First-principles data

[GGA-PBEsol] TiW6(11-20) surface (R-3), 11.8 Å film: density of states within about 0.2 eV of the Fermi energy = 0.734 states/eV per atom
[HSE06 hybrid DFT] Ra2AuO3, (001)-oriented slab, about 13 Å thick (on the ordered crystal's own axes), with Ca for the outermost Ra: density of states within about 0.2 eV of the Fermi energy = 0.059 states/eV per atom
[HSE06 hybrid DFT] Sr2ZnGa2 (C2/m): density of states within about 0.2 eV of the Fermi energy = 0.483 states/eV per atom
[SG4] WPd8 (I4/mmm): density of states within about 0.2 eV of the Fermi energy = 0.817 states/eV per atom
[r2SCAN meta-GGA] YPd2Sn, (110)-oriented slab, about 7 Å thick, with Rh for the outermost Pd: density of states within about 0.2 eV of the Fermi energy = 0.675 states/eV per atom
[GGA-PBEsol] YbNiGa(001) surface (Pnma), 11.0 Å film: density of states within about 0.2 eV of the Fermi energy = 1.531 states/eV per atom
[HSE06 hybrid DFT] Ba2ScO4(100) surface (I4/mmm), 10.3 Å film: density of states within about 0.2 eV of the Fermi energy = 0.669 states/eV per atom
[SG4] LaNiCu2(001) surface (P-1), 18.0 Å film: density of states within about 0.2 eV of the Fermi energy = 0.630 states/eV per atom